Task: estimate the MACE-MPA-0 (machine-learned potential) result for GaIn6Mg5 (space group Immm).
Answer: heat of formation -0.07 eV/atom

Q: What does DFT (PBEsol) give for Au2BaSSe3Sn (space group P1)?
A: The heat of formation is -0.70 eV/atom.